DFT results

formula  case  functional  remark  minimum removal energy over the sites sampled, any ligands coming from the surface [eV]
aluminum (111) surface, bare before adsorption, with 7.3 × 10¹⁴ Cl atoms/cm² adsorbed  removal of one surface atom as AlCl3(g), A = 0.83 nm² per surface cell  rev-vdW-DF2//r²SCAN+rVV10  not checked against measurements; a rebuilt layer, which a real surface needn't reach; an upper bound  1.38
TiO2(101) (anatase, initially bare) after HCl adsorption to a surface coverage of 5.2 per square nanometer  removal of one surface atom as H2O(g), A = 1.16 nm² per surface cell  r²SCAN+rVV10  not checked against measurements; an upper bound  1.64
AlN(0001) surface precovered with 3/4 ML NH2 and 1/4 ML NH3 atop Al, with 8.0 HF per nm² then adsorbed  removal of one surface atom as AlF3(g), A = 1.00 nm² per surface cell  RPBE//r²SCAN+rVV10  not checked against measurements; an upper bound; the polar slab has an unscreened field  5.69
molybdenum (110) surface with a half-monolayer (2×1) oxygen overlayer in threefold hollow sites, after adsorption of 7.2 fluorine atoms per square nanometer  removal of one surface atom as MoOF4(g), A = 1.12 nm² per surface cell  RPBE//r²SCAN+rVV10  not checked against measurements; a rebuilt layer, which a real surface needn't reach; an upper bound  2.63
iridium (111) surface, bare before adsorption, with 5.2 × 10¹⁴ Cl atoms/cm² adsorbed  removal of one surface atom as Ir(g), A = 0.76 nm² per surface cell  r²SCAN+rVV10  not checked against measurements; an upper bound  8.13
HF/In2O3(111) (bixbyite phase, coverage 10.1 nm⁻², clean starting surface)  removal of one surface atom as InF3(g), A = 1.78 nm² per surface cell  rev-vdW-DF2//r²SCAN+rVV10  not checked against measurements; a rebuilt layer, which a real surface needn't reach; an upper bound  3.23
initially bare InP(110), after adsorbing 1.4 F per nm²  removal of one surface atom as InF(g), 1.47 nm² cell  HSE06//r²SCAN+rVV10  not checked against measurements; an upper bound  2.42
HF adsorbed on clean Si(100)-p(2×2) with tilted dimers, 6.8 molecules nm⁻²  removal of one surface atom as SiF2(g), A = 1.18 nm² per surface cell  RPBE//r²SCAN+rVV10  not checked against measurements; a rebuilt layer, which a real surface needn't reach; an upper bound  1.64